Computed values

Compound & Case & Method & Remark & Result \\
\hline
adsorbate-free Au(111) surface & ordered monolayer of the thiol C6HF5S (R-SH → RS* + ½ H2, R = pentafluorophenyl) & rev-vdW-DF2 & this kind of calculation missed its lab check; without the metal adatoms that real thiolates bind; without the herringbone reconstruction & packing density with the lowest energy per molecule among 2.75, 3.43 and 3.92 3.43 molecules/nm² \\
one Cu atom on defect-free freestanding single-layer 1H-MoTe$_2$ & where it lands, in a periodic sheet of 63 atoms & HSE06+rVV10 on r²SCAN+rVV10 geometries & - & HOMO level, with the atom-side vacuum level as zero -4.31 eV; absolute LUMO level on the vacuum scale, atom side -3.68 eV \\
rutile stannic oxide & missing Sn atom (VSn), charge -2, spin 1, about Ci symmetry, nucleus: Sn with 6 O at 1.96 to 2.10 Å, 3.83 Å from the atom with the most spin, mean of 2 alike & HSE06 & this charge is never the stable one; the isotropic part lacks core polarization & tin-119 hyperfine tensor eigenvalue with the smallest absolute value 7.06 MHz; principal ¹¹⁹Sn hyperfine coupling constant of intermediate magnitude 7.66 MHz; largest-magnitude ¹¹⁹Sn A-tensor principal component 7.93 MHz \\
AlCl3 on the hydrogen-terminated diamond (111) surface (one H per top-layer C atom) & coverage 1.14 × 10¹⁴ cm⁻², molecular state & rev-vdW-DF2//r²SCAN+rVV10 & not checked against measurements; counts from the monomer, though the vapour can be largely dimers & adsorption energy E$_{ads}$ (negative = exothermic) -0.41 eV \\